Simulation summary

Pd₃CuGa₄ in R3; r²SCAN; maximum ρλ over the transport axes: 22.8 ×10⁻¹⁶ Ω m²
Sr₂MgReO₆ in C2/m; r²SCAN; maximum ρλ over the transport axes: 44.3 ×10⁻¹⁶ Ω m²; transport spin polarization: 100 %